Simulation summary

| Formula | Case | Functional | Remark | Direction-averaged optical permittivity |
|---|---|---|---|---|
| Hf₀.₅Zr₀.₅O₂ in the tetragonal P42/nmc phase with 6.25% scandium and 6.25% phosphorus substitution on the cation sublattice | stress-free, one quasi-random Hf14Zr14Sc2P2O64 cell | r2SCAN | not checked against measurements; the tetragonal cell is distorted, and is tetragonal only on average; the cell is held, and may deform if free | 4.71 |